First-principles data

[r²SCAN+rVV10 on rescaled r²SCAN geometries] RhAl (Pm-3m), He trapped at a vacancy of Al (remark: not checked against measurements): log₁₀(N_vac/N_host) for a trapped He fraction of 0.5 at T = 100 °C = -52.5, log₁₀(N_vac/N_host) for a trapped He fraction of 0.5 at T = 400 °C = -28.8, log₁₀(N_vac/N_host) for a trapped He fraction of 0.5 at T = 800 °C = -17.8
[optB88-vdW//rev-vdW-DF2] the reaction N2H4* → 2 NH2* on Ru(10-15) precovered with 1.2 dmpd per nm², 1.69 nm² cell, dmpd: 2,4-dimethylpentadienyl (remark: the same calculation in rev-vdW-DF2 missed its lab check on clean surfaces' barriers; the clean surface's cell may differ in width): ΔE_a,app (covered − clean), with gas-phase reference states = 0.39 eV
[r²SCAN ΔSCF] a-Ga-Zn-O (cation ratio Ga:Zn = 2:1), Zn atom (neighbours O at 1.90, 1.98 and 2.04 Å; H at 1.72 Å; nearest metal Ga at 2.91 Å; 1.72 Å from the defect) at interstitial H (charge -1; as H on metal; nearest metals Zn at 1.7 Å, Zn at 1.7 Å, Ga at 2.5 Å, Ga at 3.1 Å and Ga at 3.3 Å) (remark: not checked against measurements; a learned potential made the glass; usually not the lowest form at this charge; includes a lasting rearrangement of the glass; without the cell's charged background, about 0.2 eV higher per unit of positive charge): Zn 2p core-level binding energy shift relative to the Zn average in the defect-free film = 0.13 eV
[HSE06 hybrid DFT] Ga_As defect near the interface between Al2O3 and As-terminated GaAs(001), 9.4 Å into the GaAs from interface 2, the lower As-terminated (001) face of GaAs against Al2O3, at a site bonded to 4 Ga (remark: one site in one model; not converged with the cell's size; this method missed its lab check): ε_vert(-1→-2) − E_VBM(GaAs) = 0.96 eV, Franck-Condon shift in the final state of the -1 → -2 charge transition = 0.23 eV, ε_vert(-2→-1) − E_VBM(GaAs) = 0.53 eV, Franck-Condon shift in the final state of the -2 → -1 charge transition = 0.21 eV, mass-weighted distortion ΔQ (-1/-2) = 2.4 amu^½ Å
[harmonic transition-state theory on RPBE//rev-vdW-DF2] the reaction Ru(dmbd)(CO)3* → Ru(CH3C(CH2)C(CH2)CH2)(CO)3* + H* on Al-terminated RuAl(100) precovered with 6.2 CH3 per nm², 1.61 nm² cell, dmbd: 2,3-dimethylbutadiene (remark: the barrier may be too high, as the path starts above the reactants' lowest state; may be too fast, as any rise to the separated fragments isn't counted; the reactant is unbound in this method, so this means little): log10 of the forward rate coefficient in s⁻¹ at 200 °C = -34.0, log10 of the forward rate coefficient in s⁻¹ at 300 °C = -26.3, log10 of the forward rate coefficient in s⁻¹ at 400 °C = -20.9
[binary-encounter-Bethe (BEB) theory on G0W0 levels//ωB97X-D3(BJ)] gaseous Rh(EtCp)(C2H4), name: (ethylcyclopentadienyl)(ethylene)rhodium (remark: not checked against measurements): Maxwellian EII rate coefficient at kT_e = 2 eV = 2.1e-15 m³/s, Maxwellian EII rate coefficient at kT_e = 3 eV = 1.2e-14 m³/s, Maxwellian EII rate coefficient at kT_e = 5 eV = 5.7e-14 m³/s, Maxwellian EII rate coefficient at kT_e = 10 eV = 2.5e-13 m³/s
[HSE06 hybrid DFT] V_O–2H complex near the o-Hf0.5Zr0.5O2(100)/a-SiO2 interface, orthorhombic Hf0.5Zr0.5O2 side, distance to interface 1 = 3.0 Å (remark: one site in one model): net magnetic moment (spin only) in charge state -2 = 0.00 μB
[G0W0@ωB97X-D3(BJ)//ωB97X-D3(BJ)] gaseous FNO2, name: nitryl fluoride (remark: not checked against measurements): ionisation energy of occupied level 7, counted from the highest, degenerate levels grouped = 20.8 eV, ionisation energy of occupied level 8, counted from the highest, degenerate levels grouped = 20.9 eV, ionisation energy of occupied level 9, counted from the highest, degenerate levels grouped = 23.5 eV, ionisation energy of occupied level 10, counted from the highest, degenerate levels grouped = 35.5 eV, ionisation energy of occupied level 11, counted from the highest, degenerate levels grouped = 37.8 eV
[optB88-vdW//rev-vdW-DF2] dissociation of adsorbed HCOOH to adsorbed HCOO and H on Mo(321) with 1.8 preadsorbed acetylacetonate ligands per nm², 1.67 nm² cell, acac: acetylacetonate (remark: the same calculation in rev-vdW-DF2 missed its lab check on clean surfaces' barriers; the layer has a lower arrangement that the search missed; the clean surface's cell may differ in width): ΔE_a,app (covered − clean), with gas-phase reference states = -0.15 eV
[ωB97M-V/SMD//B3LYP-D4] AlN cluster model AlCl2(H2O)-NHAl(OH)2(H2O) in the intermediate state of its Al–N bond-breaking reaction with F⁻ in water, 3 further explicit waters, etchant at 1 mol/L, a path on which the metal first binds the new group; at this point: with the bond whole and a new group other than water on the metal: Wiberg bond index (WBI) for the Al-N bond to the departing group = 0.40, q_IAO(central Al) = 1.24 e, q_IAO(leaving N) = -1.05 e, WBI of the newly formed Al–F bond = 0.48
[r²SCAN+rVV10] α-cristobalite SiO2(101) with 4.9 single silanols per nm², reaction In-O-H* + InMe3 → In-O-InMe2* + CH4 (next cycle's ligand exchange; following O-H* + InMe3 → O-InMe2* + CH4 and then O-InMe2* + H2O → O-InMe(OH)* + CH4 and then O-InMe(OH)* + H2O → O-In(OH)2* + CH4; the grafted In is bonded to one O and one OH of the surface), 1.63 nm² cell (remark: the reference surface relaxed to a lower form; the starting fragment isn't quite the equation's): highest occupied level of the slab relative to the vacuum level before the reaction = -7.70 eV, E_LUMO − E_vac of the slab before reaction = -2.44 eV, Δμ_⊥ per cell (TS minus unreacted surface, positive toward vacuum) = -0.01 e Å
[r2SCAN meta-GGA] InGaZnO4 (P2/m), Al substitutional on Ga complexed with a vacant Ga site, Ga and Zn ordered in rows, charge -3, C1 symmetry, local vibrational mode: the 2nd highest of 2 found about its light atoms, mostly of atoms other than the defect's Al (remark: may lie within the host's longitudinal optical band): normalized kinetic energy distribution (KED) weight in the mode for a neighboring O atom 2.10 Å away from the defect's Al = 0.22, fraction of the mode's kinetic energy on a nearby O atom (larger contribution of 2 such atoms) = 0.16, normalised kinetic energy distribution (KED) weight of the O atom contributing less to the mode out of 2 nearby = 0.09, normalized kinetic energy distribution (KED) weight in the mode for a neighboring O atom 1.81 Å away from the defect's Al = 0.06, kinetic energy distribution (KED) fraction for the Al atom in the defect = 0.04, normalized kinetic energy distribution (KED) weight in the mode for a neighboring O atom 1.75 Å away from the defect's Al = 0.02
[DD-r²SCAN] m-HfO2, In substitutional on Hf complexed with a S substitutional on O, lowest-energy configuration for each charge state (remark: not checked against measurements): relaxation volume for q = +3, E_F at the VBM = 12.5 Å³, relaxation volume at charge +3, Fermi level at the bottom of the conduction band = 16.3 Å³, change in formation energy per unit tensile biaxial strain in the (001) plane for charge state +3 with the Fermi level at the valence band maximum = -149 meV/%, formation energy change per unit tensile strain under [100] uniaxial stress, q = +3, E_F at the valence band maximum = 44 meV/%
[r²SCAN on r²SCAN+rVV10 geometries] (0001) surface of β-Si3N4 with 6.0 F/nm² and 6.0 NH/nm², N atom (in C6H18N3Zr; bonded to 2 C and Zr; one of 3 alike) of reacted Zr(NMe2)4 (split into C6H18FN3Zr (with F from the slab, with no bond to the surface) and C2H6N (on Si)), adsorbed at a surface density of 0.67 × 10¹⁴ per cm² (remark: other products may be lower): ground-state Bader charge of N = -1.32 e, Q_Bader of N (final state, incl. core-hole charge) = -1.21 e, Bader electrons gained by the adsorbate upon core-hole creation (overestimates the charge transfer) = 0.09, max–min spread in initial-state N 1s chemical shifts among like atoms = 0.06 eV
[r2SCAN meta-GGA] a-Ga-Zn-O (cation ratio Ga:Zn = 1:2), pristine (remark: such values missed their lab check; a learned potential made the glass): average absolute oxygen-17 quadrupole coupling constant C_Q (mean of 7 quenched samples) = 3.67 MHz, ¹⁷O NMR quadrupolar coupling C_Q (mean absolute value, minimum over 7 melt-quench models) = 3.60 MHz, maximum over 7 quenched structures of the average absolute quadrupolar coupling C_Q for ¹⁷O = 3.87 MHz, 1σ inter-sample scatter of the mean ¹⁷O NQCC magnitude, C_Q, over 7 quenched models = 0.09 MHz, mean size of the quadrupole coupling C_Q of ⁶⁷Zn, mean over 7 quenched samples = 23.2 MHz, minimum mean magnitude of the ⁶⁷Zn nuclear quadrupole coupling constant C_Q over 7 quenched samples = 21.5 MHz
[ωB97X-D3(BJ)] the transition state of the gas-phase reaction Mo(MeCp)(CO)(NO) + SiH3NHSiH3 → MoH(N(SiH3)2)(MeCp)(CO)(NO), singlet path; second reactant: a molecular model of an imide bridge; surface modeled: silicon nitride: magnitude of the imaginary vibrational frequency = 1192 1/cm, length of the additional C-H bond between the two reactants = 1.74 Å, Mayer bond order of the extra carbon–hydrogen bond connecting the two reactant fragments = 0.20, sum of Hirshfeld atomic charges Σq over the fragment from reactant 1 = 0.23 e
[r²SCAN on HSE06 geometries] 4H-SiC (P63mc), N on C's site next to S on C's site, 4H polytype, charge 0, spin 1/2, on the hexagonal site of C and the quasi-cubic site of C, about Cs symmetry, nucleus: Si with 3 C at 1.84 Å and 1 S at 2.33 Å, with the most spin (remark: probably depends on the cell's size; the isotropic part lacks core polarization): ²⁹Si isotropic hf coupling (A_xx + A_yy + A_zz)/3 = -70.8 MHz, anisotropic ²⁹Si hyperfine constant b (A∥ = a + 2b) = -27.4 MHz
[rev-vdW-DF2//r²SCAN+rVV10] 5-fold site of α-AlF3(01-12), ligand transfer F* + BCl3 → Cl* + BFCl2, which hands Cl to a top Al atom (originally bonded to 5 F), 1.92 nm² surface cell (remark: not checked against measurements): ΔE of the deepest bound state found vs. the separated reactants = -1.14 eV
[HSE06 hybrid DFT] N vacancy plus H close to the interface between Al2O3 and the (0001) face of GaN, 0.9 Å deep in GaN, interface 2, N-face (000-1) GaN/Al2O3 (remark: one site in one model): net magnetic moment (spin only) in charge state 0 = 0.00 μB, nearest-neighbour distance of the H atom (H–Ga), q = 0 = 1.646 Å, net atomic charge on the H atom from IAO population analysis, charge state 0 = -0.21 e
[HSE06 hybrid DFT] bixbyite In2O3 (Ia-3), Mo on In's site, charge +1, spin 1, on the In site with 6 O at a mean 2.19 Å, about C2 symmetry, nucleus: In with 6 O at 2.11 to 2.24 Å, 3.85 Å from the atom with the most spin, mean of 2 alike (remark: rough, as it's sensitive to the k-mesh; the isotropic part lacks core polarization): ¹¹⁵In HFC tensor principal value closest to zero = 9.89 MHz, ¹¹⁵In A-tensor principal component (middle in magnitude) = 10.4 MHz, ¹¹⁵In HFC tensor principal value of greatest magnitude = 11.3 MHz
[rev-vdW-DF2] CH3/acac-covered CoSi2(111) (Si-terminated, 3.4 acac/nm²), 1.49 nm² cell, acac: acetylacetonate (remark: this method missed its lab check on clean surfaces; the surface itself rearranges; the layer rearranges into a higher form than its reference, and a lower one may exist; the layer has a lower arrangement that the search missed): ΔE_ads (negative for stable adsorption) = -2.47 eV
[HISS] interstitial H in amorphous In-Si-O with an In/Si atomic ratio of 14/1, E_F − E_CBM = 0, Δμ = 0 with respect to ½H2 (remark: a learned potential made the glass; not checked against measurements; some of its traps are shallow in r2SCAN, and may ionise in a larger cell): formation energy standard deviation among defect sites, charge -1 = 0.54 eV
[r2SCAN meta-GGA] wurtzite GaN (P63mc), Be on Ga's site next to Si on Ga's site, charge 0: Ga Bader charge (one atom, 3.9 Å from the defect center) = 1.61 e, mean QTAIM charge q(Ga) of 2 atoms 4.5 Å from the centre of the defect = 1.60 e, mean QTAIM charge q(Ga) of 2 atoms 4.6 Å from the centre of the defect = 1.61 e
[RPBE//r²SCAN+rVV10] otherwise H-passivated Ge(001)-2×1 surface, reaction Si3H8(g) → Si3H7* + H* (dissociative adsorption) at the two atoms of one dimer (bare Ge and bare Ge), 2.56 nm² surface cell (remark: not checked against measurements): adsorption energy before reaction (negative if bound) = 0.40 eV, product energy referenced to the separated reactants = -0.76 eV